Computed values

Q: What does optB86b-vdW give for TiNiCuAl (F-43m, #216) ((001) plane strained biaxially by -1%)?
A: The computed band gap is 0.0 eV.

Q: What does HSE06 give for Ti6PdCu (Pm-3)?
A: The computed band gap is 0.0 eV.

Task: estimate the PBEsol result for SrMgO2 (P3121).
Answer: computed band gap 3.2 eV

Task: estimate the HISS result for ZrW2Mo2C5 (P3m1, #156).
Answer: computed band gap 0.0 eV

Task: estimate the LDA result for TiNbCoSi2 (I-4m2, #119).
Answer: computed band gap 0.0 eV

Q: What does evGW@r2SCAN give for Ga3Bi3TeSe5 (Cm, #8)?
A: The computed band gap is 0.3 eV.

Task: estimate the HSE12s result for CsNaCrCl6 (P312, #149).
Answer: computed band gap 0.0 eV

Task: estimate the optB88-vdW result for Mg2La3Zn (Cmmm, #65).
Answer: computed band gap 0.0 eV